Computed values

With r²SCAN on HSE06 geometries, we obtain for an oxygen vacancy neighboring an aluminum vacancy in θ-Al2O3 in C2/m (charge +1, spin 1, on the Al site with 4 O at a mean 1.77 Å and the O site with 3 Al at a mean 1.83 Å, about C1 symmetry, nucleus: Al with 4 O at 1.76 to 1.79 Å, 6.04 Å from the atom with the most spin) (remark: the isotropic part lacks core polarization) an isotropic ²⁷Al hyperfine coupling a of -7.92 MHz and an axial ²⁷Al hyperfine coupling b (A∥ = a + 2b) of 0.40 MHz.